- Sc₄TiIr₅ (101) surface [P4/mmm, tetragonal], d_slab = 12.2 Å: r2SCAN meta-GGA work function φ 3.55 eV